DFT results

At the HSE06 level, the (010) surface of Cu₂CdSiSSe₃ (space group Cm, monoclinic) (11.9 Å thick layer) shows a mean NN distance of 2.285 Å, a vertical distance between the film's topmost and bottommost nuclei of 12.12 Å and a closest atom–atom distance of 2.154 Å.